Simulation summary

amorphous InGaZnO4 of low density (5.53 g/cm³), Zn atom (bonded to 4 O; 3.63 Å from the defect) at interstitial H (charge +1; as a hydroxyl; nearest metals Ga at 2.4 Å, In at 2.7 Å, Ga at 2.8 Å, Zn at 2.9 Å and In at 3.5 Å)
functional: r²SCAN
remark: such values missed their lab check; a learned potential made the glass
⁶⁷Zn NMR quadrupolar coupling parameter C_Q: -20.6 MHz
asymmetry parameter of the nuclear quadrupole interaction: 0.43

hexagonal ruthenium (space group P6₃/mmc), freestanding 1.17 nm thick membrane with (101̄0) surface orientation, made, thickness 10 atomic layers, two Ru-terminated surfaces, each cut 0.78 Å above the underlying layer, T = 300 K, I ∥ [12̄10]
functional: RPBE on rescaled r²SCAN geometries
remark: not checked against measurements; functionals differ widely on its moments
ballistic conductance per unit width: 20.4 G₀/nm
ballistic conductance per unit cross-sectional area: 1.34 ×10¹⁵ S/m²
specific ballistic conductance (G/A) divided by its bulk value: 0.932
electrical conductivity normalized to the bulk value for the same constant relaxation time: 0.665
G↑/(G↑ + G↓) in the ballistic limit (↑ = majority spin): 51 %

monoclinic gallium(III) oxide, carbon–hydrogen defect pair (C_{O}–Hᵢ), charge +3, at a 3-fold site of O, C1 but nearly Cs symmetry, local vibrational mode: the highest of 5, mainly a stretch of C-H
functional: PBEsol at r²SCAN's lattice
ω_harm: 2922 cm-1

GeH(GeH₃)₂-SiH₃ + CH3C(O)OOH reaction in water (Ge-Si bond oxidation, cluster model of SiGe), 3 additional explicit water molecules, 1 M etchant, single-step oxidation
functional: ωB97M-V/SMD//B3LYP-D4
remark: this method missed its lab check; ωB97M-V's barriers for Ge and SiGe are far above those from measured etch rates
gas-phase electronic contribution to the activation free energy at 25 °C: 97.0 kJ/mol
continuum solvation contribution to the Gibbs energy of activation at 25 °C: -41.3 kJ/mol
zero-point energy contribution to the Gibbs free energy of activation at 25 °C: -0.3 kJ/mol
thermal contribution to the activation enthalpy (excluding zero-point energy) at 25 °C: -1.1 kJ/mol
entropic barrier −TΔS‡ at 25 °C: 56.1 kJ/mol

Q³ α-cristobalite SiO₂(101) surface (4.9 SiOH nm⁻²), band of the Si-O stretch of O bonded to Ru and Si (mixed with the motion of the slab's own bonds; one mode per cell) at the reacting site after the step O-H* + RuCp2 → O-Ru(C5H5)* + CpH, lateral cell size 1.6 nm²
functional: GGA-PBEsol
remark: not checked against measurements; the product may have lower forms
surface-normal component of the infrared intensity per cell: 160 km/mol

amorphous InZnO_x (In/Zn = 1/3), H atom (neighbours Zn at 1.61 Å (which has 3 O), Zn at 1.76 Å (4 O); nearest O at 2.67 and 2.73 Å; H at 1.84 Å) at an O vacancy holding two H (charge +1; as two H on metals; the missing O was bonded to 2 In and 2 Zn; nearest metals Zn at 1.8 Å, Zn at 2.4 Å, In at 2.5 Å, In at 2.6 Å and Zn at 2.7 Å)
functional: r²SCAN
remark: a learned potential made the glass; the structure isn't a minimum in HSE06; this form is never the stable one in HSE06
¹H Fermi contact hyperfine coupling: 168 MHz
¹H A-tensor principal value (smallest by absolute value): 166 MHz
principal hyperfine parameter A_ii of ¹H (second largest in magnitude): 166 MHz
¹H hyperfine coupling tensor principal component (largest in magnitude): 171 MHz

one Cr atom on a perfect InSe monolayer without a substrate, adatom at its adsorption site, supercell with 64 sheet atoms
functional: r²SCAN+rVV10
energy of the highest occupied state referenced to the atom-side vacuum level: -5.24 eV
LUMO energy relative to the vacuum level on the atom's side: -4.12 eV

lone Si ad-atom directly on GaN(101̄0), with no layer in between
functional: transition-state theory on r²SCAN+rVV10
remark: this method missed its lab check on barriers; the adatom is metastable, as it's lower once it enters or rearranges the surface; the prefactor is assumed, and may be tenfold off
surface-diffusion hop rate per path, lowest-barrier direction, 25 °C: 51000 s⁻¹
surface-diffusion hop rate per path, lowest-barrier direction, 100 °C: 1.9e+06 s⁻¹
surface-diffusion hop rate per path, lowest-barrier direction, 250 °C: 1.1e+08 s⁻¹
surface-diffusion hop rate per path, lowest-barrier direction, 400 °C: 1.1e+09 s⁻¹

wurtzite AlN (space group P63mc), vacancy of Al, net spin 1 μB at charge -2 and 0 μB at charge -3, in a metastable form at charge -2
functional: HISS
remark: such values missed their lab check
relaxation energy in charge state -2, from the equilibrium geometry of charge state -3: 0.89 eV
Huang–Rhys factor in charge state -2, starting from the geometry of charge state -3: 14
1D effective phonon energy ħΩ, charge -2, -2/-3 CCD: 57 meV
relaxation energy in charge state -3, from the equilibrium geometry of charge state -2: 0.93 eV
Huang–Rhys factor in charge state -3, starting from the geometry of charge state -2: 14
1D effective phonon energy ħΩ, charge -3, -2/-3 CCD: 61 meV

amorphous indium gallium zinc oxide with an atomic ratio of In:Ga:Zn = 1:1:4, O atom (neighbours Ga at 1.86 Å (which has 3 O), Zn at 1.95 Å (4 O), Zn at 1.95 Å (4 O); 3.2 Å from the defect) at an O vacancy (charge +1; the missing O was bonded to 1 In, 1 Ga and 2 Zn; nearest metals Ga at 1.8 Å, Zn at 2.0 Å, In at 2.5 Å, Zn at 2.6 Å and Ga at 3.2 Å)
functional: r²SCAN
remark: a learned potential made the glass; this form is never the stable one in HSE06
s-orbital spin population in the atom's PAW sphere: 0.005 electrons
p-orbital spin population in the atom's PAW sphere: 0.060 electrons

wet-etch step in which aqueous HF₂⁻ cleaves the Si-Si bond of SiH₂-SiH₂ in the SiH₂(SiH₂)₃ ring representing amorphous silicon, 1 M etchant, 3 more waters treated explicitly, associative channel
functional: DLPNO-CCSD(T)/CBS//B3LYP-D4 plus ωB97M-V/SMD solvation
remark: this method missed its lab check; no saddle was found, so a constrained structure stands in for it
ΔG‡(TS3) relative to separated reactants (Si–F formation + 2 H transfers, 25 °C): 47.8 kJ/mol

bare anatase TiO2(101), reaction Hf(NMe2)4 → Hf(NMe2)3* + NMe2* (dissociative adsorption), 1.16 nm² cell
functional: r²SCAN+rVV10
remark: not checked against measurements
adsorption energy prior to reaction, negative for binding: -3.65 eV
reaction energy with the separated reactants as the zero of energy, to the product: -2.97 eV
energy of the product at the best site found, relative to the separated reactants: -3.58 eV